compound; space group; system; method; remark; VBM depth below vacuum [eV]
Sn3GeO8; Immm; (001) surface, 10.0 Å film; HSE06; -; 8.19
tetragonal NbWO4 (110); I4_1md; slab thickness = 9.8 Å; HSE06; -; 5.15
Ga2V2O7; C2/m; (110) surface, 14.6 Å film; HSE06; doubtful: the cells may be in different spin or electronic states, so their differences needn't come from the stated change; 5.54
orthorhombic Y2GeSb (001); Cmcm; slab thickness = 4.1 Å; r²SCAN; -; 3.52
rhombohedral CdAlAsSe (11-20); R3m; slab thickness = 4.1 Å; r²SCAN; -; 5.98
orthorhombic SrMoO4 (100); Cmcm; slab thickness = 11.4 Å; GGA-PBEsol; -; 7.43
cubic MgAgP (110); F-43m; slab thickness = 10.7 Å; r²SCAN; -; 4.23
rhombohedral In2S2Se; R-3m; two-dimensional structure, 2-layer slab; r2SCAN+D4; doubtful: the cells may differ in a second way, such as a distortion that only some of them made, so their differences needn't come from the stated change; 6.74